Formula & Theory & min. C-C interatomic distance, d$_{min}$ [Å] & Shortest C-Ta contact [Å] & min. Ta-Ta interatomic distance, d$_{min}$ [Å] \\
\hline
Σ17 (223)[1-10] symmetric tilt grain boundary in rock-salt TaC & r2SCAN & 1.57 & 2.07 & 2.63 \\